r2SCAN+rVV10 predicts that tetragonal Li2MgAs2 (P4/mbm, tetragonal) has an O2 uptake by weight in the first reaction step of 8.5 %.

r2SCAN+rVV10 predicts that triclinic CuSe2 (copper diselenide) (P1, triclinic) has an O2 uptake by weight in the first reaction step of 21.7 %.